{"compound": "ferroelectric orthorhombic hafnium dioxide", "system": "substitutional zirconium on the hafnium site next to substitutional titanium on the hafnium site (ZrHf–TiHf), charge +1, spin 1/2, about C1 symmetry, nucleus: Hf with 7 O at 2.02 to 2.22 Å, 3.16 Å from the atom with the most spin", "method": "r²SCAN on HSE06 geometries", "remark": "a lower, rearranged state exists; the electron may be partly the host's own", "net spin on the atom (in its Voronoi cell) [electrons]": -0.004}